Formula, Symmetry, Functional, Calculated band gap [eV]
tin sesquiselenide (Sn2Se3), P-3m1, HSE06 hybrid DFT, 0.0
Bi2Sr2S5, P-3m1, HSE06+D3, 1.7